First-principles data

Boltzmann equation in the hybrid HSE06 predicts that Sc2SnS5 (C2/m, #12) (temperature: 300) has an average lattice thermal conductivity at 300 K from the Boltzmann transport equation (HSE06) of 4.69 W m-1 K-1, a LTC in the most thermally resistive direction at 300 K from the phonon Boltzmann equation at the HSE06 level of 1.91 W m-1 K-1, a lattice thermal conductivity anisotropy ratio κ_max/κ_min at 300 K (BTE, HSE06) of 4.33, an average phonon linewidth-to-frequency ratio at 300 K from the Boltzmann transport equation with HSE06 of 2.14 % and a coherence (tunnelling) conductivity normalised to total κL at 300 K (HSE06 + BTE) of 4.06 %.

r2SCAN+D4 gives AuSe (P21/c, #14) a magnetic moment per atom of 0.0 Bohr magnetons per atom.